CH4 adsorbed on bare InAs(110), coverage 0.64 per nm², intact by r2SCAN+rVV10 -> nearest nonbonded approach of adsorbate C to surface In 3.19 angstrom, maximum adsorption-induced C–H bond length change 0.004 angstrom